Simulation summary

At the DFT (PBEsol) level, RbC2N2Br in C2/m shows a lattice parameter a of 7.916 Å, a cell length b of 4.628 Å, a lattice parameter c of 9.565 Å, a D_calc of 2.109 g/cm^3, a mean nearest-neighbor separation of 1.631 Å and a lattice parameter β (conventional cell) of 102.3 °.

At the DFT (r2SCAN) level, Sn2AgMgSr in I-4m2 (ε_[001] = +1.5%, uniaxial) shows a lattice parameter a of 4.625 Å, a lattice parameter c of 12.49 Å, a D_calc of 5.682 g/cm^3, a mean nearest-neighbor separation of 3.002 Å, a distance from strontium to the closest atom in its first coordination shell of 3.568 Å and a longest Sr bond length in the first coordination shell of 3.886 Å.